Task: estimate the r2SCAN meta-GGA result for an O atom (bonded to 1 In and 3 Zn; 3.23 Å from the defect) at an O vacancy holding one H (charge -1; as H on metal; the missing O was bonded to 1 In and 2 Ga; nearest metals Ga at 1.5 Å, Zn at 1.6 Å, Zn at 2.3 Å, Ga at 2.5 Å and Ga at 3.0 Å) in amorphous form of InGaZnO4 (remark: not checked against measurements; a learned potential made the glass; metals trap two of the electrons, and in HSE06 such forms are almost never as stable as charge +1; without the cell's charged background, about 0.2 eV higher per unit of positive charge; with the core hole its sign may differ).
Answer: initial-state O 1s binding-energy shift (relative to its element's mean in the defect-free film) -0.36 eV and initial-state O 1s binding-energy shift (relative to the same atom without the defect) -0.14 eV